First-principles data

Q: What does HSE06 on r2SCAN geometries give for an O atom (bonded to 1 In, 1 Ga and 1 Zn; 3.08 Å from the defect) at interstitial H (charge -1; as H on metal; nearest metals Zn at 1.8 Å, In at 1.9 Å, Ga at 2.6 Å, Ga at 3.0 Å and In at 3.0 Å) in amorphous In-Ga-Zn oxide (In:Ga:Zn = 3:2:1) (remark: such values missed their lab check; a learned potential made the glass; usually not the lowest form at this charge)?
A: The ¹⁷O quadrupole coupling C_Q (eQV_zz/h) is -3.49 MHz.

Q: What does HSE give for an O vacancy with added 2 H near the interface of orthorhombic Hf0.5Zr0.5O2(100) on amorphous SiO2 (5.7 Å into the amorphous SiO2 from interface 1) (remark: one site in one model; a metastable level; the passivant doesn't stay bonded at the defect; includes a wider rearrangement of the stack; this method missed its lab check)?
A: The CTL (+4/+3) relative to the o-Hf0.5Zr0.5O2 VBM is 1.76 eV.

Q: What does GGA-PBEsol give for antipolar orthorhombic (Pbca) ZrO2 (clamped to the polar phase's (101) plane at +3% biaxial strain, in its own lowest orientation) (remark: not checked against measurements)?
A: The theoretical Eg is 3.6 eV.

Task: estimate the PBE0-D3(BJ) on r2SCAN+rVV10 geometries result for the reaction Sn-O + HBr → Sn-Br + H-O of one molecule with one Sn-O bond in non-crystalline SnO2 (at one 2.05 Å bond picked as typical, with the attacked Sn bonded to 6 O, and the leaving O to 3 Sn at angles of 102° and 130° to the bond) (remark: the same calculation in r2SCAN+rVV10 missed its lab check on reaction energies; a learned potential made the glass; other bonds change too; the search is unsure in glasses with a metal; includes a lasting rearrangement of the glass).
Answer: energy change on reaction, starting from the free gas and the gas-free glass (negative when favoured) 2.10 eV

Q: What does binary-encounter-Bethe (BEB) theory on G0W0 levels//ωB97X-D3(BJ) give for gaseous SiH3Me (name: methylsilane) (remark: this method missed its lab check)?
A: The maximum total EI cross section is 7.76 Å².

Task: estimate the r2SCAN+rVV10 result for a C atom (bonded to N and 3 C; one of 2 alike) of intact adsorbed W(NtBu)2(NMe2)2 on clean, distorted cubic TaN(100) surface (coverage 0.65 per nm²) (remark: the thin slab distorts; the surface is metastable, as it has a lower form; at best metastable, as a reacted form is lower; a bond of the surface opens).
Answer: r(C-N) 1.44 angstrom, internuclear distance of the carbon-carbon bond 1.54 angstrom and height relative to the topmost heavy atom of the surface before adsorption 5.1 angstrom

Task: estimate the HSE result for an In vacancy near the In-terminated InAs(001)/HfO2 interface (6.7 Å into the InAs from interface 2, the lower cation-terminated (001) face of InAs against HfO2, at a site bonded to 4 As) (remark: one site in one model; one charge is only metastable; this method missed its lab check).
Answer: thermodynamic charge transition level ε(-2/-3) referenced to the InAs valence band maximum 0.58 eV, trap level (-2/-3) below EC of InAs -0.34 eV, Et − Ev (-2/-3), a-HfO2 2.66 eV and (-2/-3) charge transition level below the CBM of amorphous HfO2 2.89 eV

Q: What does optB86b-vdW on r2SCAN geometries give for solute Cu atoms in Ni2Al3 in P-3m1, no. 164 (rich limits set by the pure elements or spontaneous vacancies, ignoring other compounds) (remark: the same calculation in r2SCAN missed its lab check; this route is in doubt)?
A: The Q (V_Al mechanism, equilibrium, Ni-rich, from the most stable site) is 2.89 eV and the Q (V_Al mechanism, equilibrium, Al-rich, from the most stable site) is 5.90 eV.

Task: estimate the r²SCAN result for Au on Si's site at the perfect 60° dislocation in Si in Fd-3m (Burgers vector 1/2⟨110⟩, line along ⟨110⟩, glide plane (111), core structure: glide set, with a 5/7 ring and its core atoms paired along the line, one defect per 15.4 Å of line).
Answer: nearest-neighbor distance of Au at the dislocation core, charge state 0 2.39 angstrom, Löwdin charge on Au at the dislocation core in charge state 0 0.68 e, local magnetic moment of Au at the dislocation core, charge state 0 (Hirshfeld partitioning) 0.14 Bohr magnetons, distance of the lowest-energy site from the dislocation core centre, charge state 0 2.7 angstrom and excess Voronoi volume, in the undecorated dislocation core, of the lowest-energy site for defect charge 0 -0.3 %

Q: What does GGA-PBEsol give for Sc/Mo co-substituted HfO2 (monoclinic, P21/c) with cation fractions of 6.25% and 3.12%, respectively (stress-free, one quasi-random Hf29Sc2MoO64 cell) (remark: not checked against measurements)?
A: The shortest pseudocubic lattice parameter is 5.088 angstrom, the median of the three pseudocubic lattice parameters is 5.169 angstrom and the longest pseudocubic lattice parameter is 5.265 angstrom.

Task: estimate the r2SCAN+rVV10 result for an MFM capacitor at V = 0 (film: Pca21 ZrO2 (001), both electrodes: W (110)) (8 cation planes thick, bcc W strained to fit the film, abrupt single-domain model, polarization counted from cubic fluorite, with 1/2 O added for each outermost cation at its top interface, polarized toward the top interface, planes counted from the interface that the polarization points away from) (remark: not checked against measurements).
Answer: DOS(EF) of cation plane 1 0.097 per eV per cation, DOS(EF) of cation plane 2 0.0064 per eV per cation, DOS(EF) of cation plane 3 0.00033 per eV per cation, DOS(EF) of cation plane 4 2.7e-05 per eV per cation, DOS(EF) of cation plane 5 3.2e-05 per eV per cation and DOS(EF) of cation plane 6 0.00038 per eV per cation

Q: What does HSE06 ΔSCF on r2SCAN geometries give for an O atom (of a hydroxyl; neighbours Ga at 1.98 Å (which has 3 O), Ga at 2.14 Å (5 O), In at 2.26 Å (5 O); H at 0.973 Å; 0.97 Å from the defect) at interstitial H (charge -1; as a hydroxyl; nearest metals Ga at 2.4 Å, Ga at 2.7 Å, Ga at 2.7 Å, Zn at 2.7 Å and Zn at 2.7 Å) in non-crystalline In–Ga–Zn oxide with [In]:[Ga]:[Zn] = 1:3:2 (remark: a learned potential made the glass; metals trap two of the electrons, and in HSE06 such forms are almost never as stable as charge +1; includes a lasting rearrangement of the glass; without the cell's charged background, about 0.2 eV higher per unit of positive charge)?
A: The core-electron binding energy shift ΔCEBE of O 1s from the O mean in the defect-free film is 1.58 eV.